Task: estimate the scalar-relativistic r²SCAN result for an isolated pair of neutral Be and Mn atoms (lowest electronic state found).
Answer: energy of the next electron configuration found above the lowest (0.1 Å apart) 0.31 eV, energy of the next electron configuration found above the lowest (0.125 Å apart) 0.37 eV, energy of the next electron configuration found above the lowest (0.15 Å apart) 0.84 eV, energy of the next electron configuration found above the lowest (0.7 Å apart) 0.48 eV, energy of the next electron configuration found above the lowest (0.8 Å apart) 0.01 eV and energy of the next electron configuration found above the lowest (0.9 Å apart) 0.63 eV

Q: What does scalar-relativistic r²SCAN give for a single gas-phase pair of neutral Li and Sr atoms (lowest-energy electronic state found)?
A: The energy of the next electron configuration found above the lowest (1.2 Å apart) is 0.12 eV, the energy of the next electron configuration found above the lowest (1.3 Å apart) is 0.14 eV, the energy of the next electron configuration found above the lowest (1.4 Å apart) is 0.15 eV, the energy of the next electron configuration found above the lowest (1.5 Å apart) is 0.14 eV, the energy of the next electron configuration found above the lowest (1.6 Å apart) is 0.11 eV and the energy of the next electron configuration found above the lowest (1.8 Å apart) is 0.01 eV.

Q: What does scalar-relativistic r²SCAN give for a single gas-phase pair of neutral Li and Mg atoms (lowest-energy electronic state found)?
A: The energy of the next electron configuration found above the lowest (1.3 Å apart) is 0.89 eV, the energy of the next electron configuration found above the lowest (1.4 Å apart) is 0.85 eV, the energy of the next electron configuration found above the lowest (1.5 Å apart) is 0.72 eV, the energy of the next electron configuration found above the lowest (1.6 Å apart) is 0.58 eV, the energy of the next electron configuration found above the lowest (1.8 Å apart) is 0.29 eV and the energy of the next electron configuration found above the lowest (2 Å apart) is 0.01 eV.

Task: estimate the scalar-relativistic r²SCAN result for an isolated system of two neutral mercury atoms (lowest-energy electronic state found).
Answer: energy of the next electron configuration found above the lowest (0.5 Å apart) 0.80 eV, energy of the next electron configuration found above the lowest (0.6 Å apart) 0.05 eV, energy of the next electron configuration found above the lowest (0.7 Å apart) 0.93 eV, energy of the next electron configuration found above the lowest (0.8 Å apart) 0.97 eV, energy of the next electron configuration found above the lowest (1.1 Å apart) 0.83 eV and energy of the next electron configuration found above the lowest (1.4 Å apart) 0.03 eV